- cubic ZrAgZn$_{2}$ in No. 225: RPA@r2SCAN ΔH$_{f}$ -0.17 eV atom⁻¹